Calculated properties

[PET-OMat-S (machine-learned potential)] Bi2VZr3Ta3 (P-62m): frequency of the lowest Γ-point optical mode (negative values denote imaginary frequencies) = 52.51 1/cm
[DFT (LDA)] CTe2 (Pbcn), biaxial ε∥ = -1.2%, (001) plane: calculated energy band gap = 1.00 eV
[PET-MAD-S 1.6 (machine-learned potential)] ordered Ga0.2Al0.8N (I4/m), -3% uniaxial strain parallel to [100]: atomic volume = 8.4 Å³ per atom
[mBEEF] Pb2Zr3HfAs2 (P-3m1), P-3m1 configuration, 17% heteroatomic pairs (remark: doubtful: it includes the strain energy of another functional's geometry): energy relative to the P3m1 ordering = 0.107 meV atom⁻¹
[SOGGA11] Mg4Pt2PdAu (R-3m): atomic volume = 16.4 Å³ per atom
[DFT (r2SCAN)] Pd7Ge4 (Imm2): electronic DOS in a window of about ±0.4 eV centered on the Fermi energy = 0.322 states/eV per atom
[hybrid DFT (HSE06)] AgPdY2 (Fm-3m): calculated energy band gap = 0.00 eV
[G0W0+BSE] C2H12F6N6Ti (C2/m), +1.2% biaxial strain in the (001) plane (remark: doubtful: the cells may be in different spin or electronic states, so their differences needn't come from the stated change): lowest direct exciton binding energy = 1.604 eV